Simulation summary

tetragonal CaRhBi (I4/mmm), non-spin-polarized / r²SCAN / E$_{form}$ -0.65 eV atom⁻¹
monoclinic NaYZrS$_4$ (P2/m) / r²SCAN / E$_{form}$ -1.95 eV atom⁻¹
cubic NaAg$_3$F$_4$ (Pm-3m) / r²SCAN / E$_{form}$ -1.57 eV atom⁻¹
NaGeO(AsO4) (Pnma) / r²SCAN / E$_{form}$ -1.64 eV atom⁻¹
vacancy-ordered double perovskite Rb$_2$SnCl$_6$ (Fm-3m) / GGA-PBE / E$_{form}$ -1.53 eV atom⁻¹; vs measured: formation enthalpy = -1529 kJ/mol (single crystal, 298 K)
tetragonal K$_2$AuBS$_4$ (I4/mcm), non-spin-polarized / r²SCAN / E$_{form}$ -0.82 eV atom⁻¹
monoclinic BrI2Pd (C2/c) / r²SCAN+rVV10 / E$_{form}$ -0.23 eV atom⁻¹
orthorhombic KAgO$_2$ (Pmmm) / r²SCAN+rVV10 / E$_{form}$ -0.82 eV atom⁻¹
Na2LuIO6 (P21/c) / GGA-PBE / E$_{form}$ -1.62 eV atom⁻¹
tetragonal LiTi$_2$Si$_2$ (P4/mbm) / r²SCAN / E$_{form}$ -0.50 eV atom⁻¹
hexagonal MnNiGa / GGA-PBE / E$_{form}$ -0.23 eV atom⁻¹
rhombohedral CaBi$_2$Se$_4$ (R-3m) / rev-vdW-DF2 / E$_{form}$ -0.86 eV atom⁻¹
orthorhombic LaAu$_2$Al (Cmcm) / GGA-PBE / E$_{form}$ -0.73 eV atom⁻¹
trigonal VGeSi (P3$_2$12) / r²SCAN / E$_{form}$ -0.26 eV atom⁻¹
orthorhombic Ba$_2$AuP (Cmcm) / r²SCAN / E$_{form}$ -1.04 eV atom⁻¹
NbMnCo2 (Fm-3m) / r²SCAN / E$_{form}$ -0.23 eV atom⁻¹